compound; symmetry; theory; average net Bader charge per Mn atom [e]; average net Bader charge per S atom [e]
hauerite (manganese disulfide); Pa-3; DFT (r2SCAN); 1.27; -0.63